DFT results

We ran DFT-PBE on a neutral C vacancy (next to 4 Hf and 2 Zr) in Hf3ZrC3N [Pmmm] (32-atom cell, from the pure elements) and found that its formation energy is 1.3 eV.